Formula  Symmetry  Case  Method  Total magnetic moment per atom [μB/atom]
BaCuO2  P4/nmm  -  GGA-PBEsol  0.03
tetragonal CsRbRuCl4Br2  I-4m2, No. 119  -  HSEsol  0.22
Ni3In  Pm-3m  +4.5% shear strain between [001] and [110]  MS2  0.27
rhombohedral CrBiTe2  R-3m, No. 166  at 4.5 GPa  HSE  0.00
tetragonal GdSbO4  I41/a, No. 88  -  HSE  1.17
trigonal Co7CuNi2  P3m1, No. 156  -  GGA-PBEsol  1.25
trigonal Fe7Al2  P-3m1, No. 164  at 10 GPa  PBEsol+SOC  1.41
orthorhombic FeRhNi4  Amm2, No. 38  +2% biaxial strain in the (001) plane, other dimensions held  BEEF-vdW  1.06
Sr3NiN3  Cmcm  -  GGA-PBEsol  0.00
tetragonal Fe5PtCoNi3  P4mm, No. 99  -  PBEsol+SOC  1.68
cubic Ra2LaOsO6  Fm-3m, No. 225  -  GGA-PBEsol  0.28
GdPd2Si2  I4/mmm  -3% uniaxial strain along [001]  PBEsol+U  1.43